When a single Br_Al defect 4.7 Å beneath the Al-terminated (001) surface of θ-CuAl2 is calculated with BEEF-vdW on rescaled rev-vdW-DF2 geometries (remark: the same calculation in rev-vdW-DF2 missed its lab check on pure metals), the substitutional formation energy E_f (μ_Br from gaseous HBr minus 1/2 H2, μ_Al from bulk solid Al) is 2.12 eV.
When one P atom filling a single Ni vacancy 1.6 Å beneath the Ni/Si-terminated (010) facet of NiSi (axis convention b < a < c, P relaxes away from the substitutional site) is calculated with r²SCAN+rVV10 on rescaled rev-vdW-DF2 geometries (remark: the same calculation in rev-vdW-DF2 missed its lab check on pure metals; a host atom moved far off its site; metastable, as the impurity lies over 1 eV lower away from the site), the substitution energy ΔE_sub (P source: PH3 gas minus 3/2 H2, Ni sink: bulk ferromagnetic Ni) is 1.78 eV and the ΔE_seg (this site minus the equivalent site at 5.0 Å depth) is -1.24 eV.
We ran r²SCAN+rVV10 on rescaled rev-vdW-DF2 geometries on a substitutional sulfur impurity on a host site 2.3 Å below the stepped (10-15) face of ruthenium (remark: the same calculation in rev-vdW-DF2 missed its lab check on pure metals; metastable, as the impurity lies over 1 eV lower away from the site) and found that its substitution energy of S for Ru (S referenced to gas-phase H2S minus H2, Ru to solid Ru) is 1.35 eV and its ΔE_seg (this site minus the equivalent site at 3.9 Å depth) is -0.62 eV.
We ran RPBE on rescaled rev-vdW-DF2 geometries on substitutional Hf at a site 2.3 Å below the Pt(111) surface (remark: the same calculation in rev-vdW-DF2 missed its lab check on pure metals) and found that its E_sub (Hf replacing Pt, solid Hf and Pt as references) is -4.92 eV and its ΔE_seg (this site minus the equivalent site at 4.6 Å depth) is -0.42 eV.
When Cl in place of one Si atom 4.5 Å below the Si-terminated hexagonal MoSi2(10-11) surface is calculated with r²SCAN+rVV10 on rescaled rev-vdW-DF2 geometries (remark: the same calculation in rev-vdW-DF2 missed its lab check on pure metals), the substitutional formation energy E_f (μ_Cl from gaseous HCl minus 1/2 H2, μ_Si from bulk solid Si) is 4.50 eV.
We ran rev-vdW-DF2 on Si-terminated ZrSi2(021) with one Zr atom 1.1 Å below the surface replaced by O (axes c < a < b, O relaxes off the site) (remark: this method missed its lab check on pure metals; metastable, as the impurity lies over 1 eV lower away from the site) and found that its substitution energy of O for Zr (O referenced to gas-phase H2O minus H2, Zr to solid Zr) is 3.33 eV and its ΔE_seg (this site minus the equivalent site at 4.6 Å depth) is -0.80 eV.
We ran rev-vdW-DF2 on Al-terminated Al3Ti(110) with one Ti atom 1.3 Å below the surface replaced by Ta (remark: this method missed its lab check on pure metals) and found that its E_sub (Ta replacing Ti, solid Ta and Ti as references) is 0.23 eV and its ΔE_seg (this site minus the equivalent site at 4.0 Å depth) is -0.04 eV.
When Cu_Si in Mo3Si(110) (Si-terminated, top-plane site) is calculated with BEEF-vdW on rescaled rev-vdW-DF2 geometries (remark: the same calculation in rev-vdW-DF2 missed its lab check on pure metals), the E_sub (Cu replacing Si, solid Cu and Si as references) is 1.66 eV and the ΔE_seg (this site minus the equivalent site at 3.2 Å depth) is 0.17 eV.
We ran r²SCAN+rVV10 on rescaled rev-vdW-DF2 geometries on N in place of one Al atom in the top plane of the Al-terminated RuAl(100) surface (N relaxes off the site) (remark: the same calculation in rev-vdW-DF2 missed its lab check on pure metals) and found that its ΔE_sub (N from NH3(g) − 3/2 H2(g), Al to Al(s)) is 3.01 eV and its ΔE_seg (this site minus the equivalent site at 5.8 Å depth) is -1.96 eV.
We ran rev-vdW-DF2 on Zn in place of one Rh atom 0.5 Å below the Si-terminated MnP-type RhSi(011) surface (axes b < a < c) (remark: this method missed its lab check on pure metals) and found that its E_sub (Zn replacing Rh, solid Zn and Rh as references) is 1.47 eV and its ΔE_seg (this site minus the equivalent site at 3.3 Å depth) is -0.36 eV.
When Ni-terminated δ-Ni2Si(100) with Hf substituted for one Si atom 3.5 Å below the surface (crystal axes b, a, c in order of increasing length) is calculated with r²SCAN+rVV10 on rescaled rev-vdW-DF2 geometries (remark: the same calculation in rev-vdW-DF2 missed its lab check on pure metals; the clean slab may be magnetic; metastable, as a structure with a displaced host atom lies lower), the E_sub (Hf replacing Si, solid Hf and Si as references) is 1.17 eV.
When O_Ni in FM Ni(100) (site depth 5.2 Å) (O does not stay on-site when relaxed) is calculated with r²SCAN+rVV10 on rescaled rev-vdW-DF2 geometries (remark: the same calculation in rev-vdW-DF2 missed its lab check on pure metals), the energy of substituting oxygen from gaseous H2O less H2 for nickel, with the removed atom going to ferromagnetic solid nickel is 2.99 eV.
We ran r2SCAN meta-GGA on substitutional titanium on an ruthenium site in a-Ru37Ta37N26 (unweighted average over sites) (remark: not checked against measurements; a learned potential made the glass; only 2 sites gave a value) and found that its E_sub (vs. bulk Ti and bulk Ru) is -0.70 eV.
When Si-terminated TaSi2(10-12) with one Ta atom 0.8 Å below the surface replaced by Mo is calculated with rev-vdW-DF2 (remark: this method missed its lab check on pure metals), the E_sub (Mo replacing Ta, solid Mo and Ta as references) is -0.06 eV and the ΔE_seg (this site minus the equivalent site at 4.2 Å depth) is -0.24 eV.
When Al in place of one Rh atom 4.3 Å below the Al/Rh-terminated RhAl(110) surface is calculated with RPBE on rescaled rev-vdW-DF2 geometries (remark: the same calculation in rev-vdW-DF2 missed its lab check on pure metals; run without spin, though it may be magnetic), the E_sub (Al replacing Rh, solid Al and Rh as references) is 2.57 eV.
When Mo in place of one Ni atom 3.8 Å below the Si-terminated NiSi2(111) surface is calculated with r²SCAN+rVV10 on rescaled rev-vdW-DF2 geometries (remark: the same calculation in rev-vdW-DF2 missed its lab check on pure metals), the incorporation energy of Mo in place of Ni with respect to crystalline Mo and ferromagnetic crystalline Ni is 2.28 eV.
We ran BEEF-vdW on rescaled rev-vdW-DF2 geometries on Pt_Ir in IrAl(110) (Al/Ir-terminated, site depth 2.3 Å) (remark: the same calculation in rev-vdW-DF2 missed its lab check on pure metals) and found that its E_sub (Pt replacing Ir, solid Pt and Ir as references) is -0.06 eV and its ΔE_seg (this site minus the equivalent site at 4.4 Å depth) is -0.32 eV.
We ran BEEF-vdW on rescaled rev-vdW-DF2 geometries on substitutional C at a site 4.4 Å below the W(110) surface (C does not stay on-site when relaxed) (remark: the same calculation in rev-vdW-DF2 missed its lab check on pure metals) and found that its substitution energy of C for W (C referenced to gas-phase CH4 minus 2 H2, W to solid W) is 4.40 eV.
We ran rev-vdW-DF2 on P in place of one Ta atom 4.0 Å below the Al-terminated Al3Ta(110) surface (P relaxes off the site) (remark: this method missed its lab check on pure metals) and found that its ΔE_sub (P from PH3(g) − 3/2 H2(g), Ta to Ta(s)) is 1.60 eV.
When substitutional tungsten on an zirconium site in a-Zr41Si11N48 (unweighted average over sites) is calculated with PBEsol on r²SCAN geometries (remark: not checked against measurements; a learned potential made the glass), the E_sub (vs. bulk W and bulk Zr) is 2.79 eV.
We ran RPBE on r²SCAN geometries on substitutional molybdenum on an niobium site in a-NbN (unweighted average over sites) (remark: not checked against measurements; a learned potential made the glass) and found that its E_sub (vs. bulk Mo and bulk Nb) is 1.26 eV.
We ran RPBE on rescaled rev-vdW-DF2 geometries on Ag_Si in PtSi(011) (Si-terminated, top-plane site) (crystal axes b, a, c in order of increasing length) (remark: the same calculation in rev-vdW-DF2 missed its lab check on pure metals; run without spin, though it may be magnetic) and found that its E_sub (Ag replacing Si, solid Ag and Si as references) is 0.41 eV and its ΔE_seg (this site minus the equivalent site at 5.1 Å depth) is -0.80 eV.
When one Zn atom filling a single Co vacancy 0.1 Å beneath the Co/Si-terminated (100) facet of CoSi is calculated with RPBE on rescaled rev-vdW-DF2 geometries (remark: the same calculation in rev-vdW-DF2 missed its lab check on pure metals; the clean slab may be magnetic), the incorporation energy of Zn in place of Co with respect to crystalline Zn and ferromagnetic crystalline Co is 0.53 eV.
When Ge in place of one Al atom 2.5 Å below the Al/Sc-terminated Al3Sc(111) surface is calculated with RPBE on rescaled rev-vdW-DF2 geometries (remark: the same calculation in rev-vdW-DF2 missed its lab check on pure metals), the E_sub (Ge replacing Al, solid Ge and Al as references) is -0.07 eV and the ΔE_seg (this site minus the equivalent site at 4.9 Å depth) is -0.14 eV.